First-principles data

Ba₃Mn₂O₅ (space group Immm, no. 71) by HISS (remark: not the ground state) => D(E) averaged from about 0.2 eV below to about 0.2 eV above E_F 0.097 states/eV per atom, spin polarization near the Fermi level 19.13 %, largest local spin magnetic moment μ_spin 3.288 μ_B